DFT results

According to PBEsol, NaCuNiSe2 (Cm) has a formation energy from the elements of -0.44 eV/atom.

According to r²SCAN, CdHg$_4$Se$_2$Te$_3$ (C2/m) has a density of electronic states g(E) within roughly 0.2 eV on either side of the Fermi level of 0.408 states/eV per atom.